According to DFT (r2SCAN), CsPbCl3 [I4/mcm] (remark: doubtful: it includes the strain energy of another functional's geometry) has an energy difference ΔE with respect to the Pm-3m phase of -7.70 meV/atom.
At the DFT (r2SCAN) level, K4CrPtF12 [R-3m] (+1.5% biaxial strain in the (0001) plane) shows an average volume per atom of 15.6 Å³/atom.
At the DFT (PBEsol) level, Mg2CdZnO4 [C2] shows an enthalpy of formation of -1.98 eV atom⁻¹.
According to DFT (PBE), TiZr2 [P63/mmc] has a magnetization M of 0.53 Bohr magnetons per atom.